DFT results

DD-PBE0 on HSE06 geometries gives Ni on Si's site in 4H-SiC (space group P63mc) (4H polytype, charge 0, spin 1, on the hexagonal site of Si, about Cs symmetry) a net spin on all the C atoms of 0.71 electrons, a net spin on all the Ni atoms of 1.13 electrons and a net spin on all the Si atoms of 0.17 electrons.